| formula | case | method | remark | principal HFCC A(⁷⁵As), smallest in magnitude [MHz] | ⁷⁵As A-tensor principal value (second largest in magnitude) [MHz] | largest-magnitude principal value of the ⁷⁵As hyperfine tensor [MHz] |
|---|---|---|---|---|---|---|
| ZB GaAs | Sn–vacancy complex (Sn_Ga–V_Ga), charge 0, spin 1, about Cs symmetry, nucleus: As with 4 Ga at 2.45 to 2.48 Å, 6.84 Å from the atom with the most spin, mean of 2 alike | DFT-HSE06 | probably depends on the cell's size; the isotropic part lacks core polarization; in a test radical the isotropic part was over 25% off the all-electron value | -2.09 | -2.49 | 23.9 |